Simulation summary

Within DFT-PBEsol, P substituting for Se in Y6Te3Se2 (C2/m) (1 in 6) is found to have a substitution energy of 0.1 eV.